## Ac2NiPdO6 (R-3)
PBE+U results
heat of formation: -2.36 eV per atom

## monoclinic Tl7Fe2F11 (C2/m, no. 12)
r2SCAN+U results
heat of formation: -2.09 eV per atom

## tetragonal Hg2GeS4 (I-4, no. 82)
r2SCAN+rVV10 results
heat of formation: -0.30 eV per atom

## monoclinic magnesium thioaluminate (Pc, no. 7)
r2SCANh results
heat of formation: -1.43 eV per atom

## triclinic TlSi2BTe6 (P1, no. 1)
HSEsol results
heat of formation: -0.07 eV per atom

## monoclinic Rb7O2F3 (C2/m, no. 12), non-spin-polarized
r2SCAN+rVV10 results
heat of formation: -1.93 eV per atom

## tetragonal Cs4RbBr5 (P4/mmm, no. 123)
HSEsol results
heat of formation: -1.91 eV per atom

## hexagonal aluminium trifluoride (P6/mmm, no. 191)
r²SCAN results
heat of formation: -3.86 eV per atom
expt.: AlF3 (R-3c): formation enthalpy = -1504 kJ/mol (298 K)

## rhombohedral gadolinium orthoaluminate (R-3c, no. 167)
r²SCAN results
heat of formation: -3.57 eV per atom
expt.: GdAlO3 (perovskite, Pnma): formation enthalpy = -1785 kJ/mol, or -3.7001 eV/atom (298 K)

## tetragonal Sc2RuIn (P4/mmm, no. 123)
GGA-PBE results
heat of formation: -0.58 eV per atom

## cubic lithium orthoplumbate (P-43m, no. 215)
r²SCAN results
heat of formation: -1.70 eV per atom

## tetragonal sodium tetrahydroaluminate (I-4, no. 82)
GGA-PBE results
heat of formation: -0.11 eV per atom
expt.: NaAlH4 (I41/a): formation enthalpy = -27 kcal/mol (298 K)

## orthorhombic vanadium(IV) oxybromide (Imm2, no. 44)
r2SCAN+rVV10 results
heat of formation: -1.64 eV per atom

## rock-salt thallium monoiodide
HSEsol results
heat of formation: -0.67 eV per atom
expt.: TlI (Cmcm): formation enthalpy = -124 kJ/mol

## hexagonal caesium manganese fluoride (P63/mmc, no. 194)
r2SCAN+U results
heat of formation: -2.95 eV per atom

## Ra3FeIrO7 (I4mm)
r2SCAN+U results
heat of formation: -2.11 eV per atom

## Na2MnSe3 (C2/m)
r²SCAN results
heat of formation: -0.99 eV per atom

## antifluorite dipotassium selenide (Fm-3m, no. 225)
GGA-PBE results
heat of formation: -1.11 eV per atom
expt.: formation enthalpy = -372.6 kJ/mol

## YCuS2 (P212121)
HSE06 results
heat of formation: -1.56 eV per atom

## orthorhombic GdCoO3 (Pnma, no. 62)
r²SCAN results
heat of formation: -2.55 eV per atom

## monoclinic BaAg2SnSe4 (P2/c, no. 13)
r²SCAN results
heat of formation: -0.71 eV per atom

## Mn3AsS2 (Cmcm)
r²SCAN results
heat of formation: -0.78 eV per atom

## orthorhombic chromous orthosilicate (Fddd, no. 70)
r2SCAN+U+rVV10 results
heat of formation: -2.37 eV per atom

## monoclinic Rb2NaGdCl6 (P21/c, no. 14)
r²SCAN results
heat of formation: -2.42 eV per atom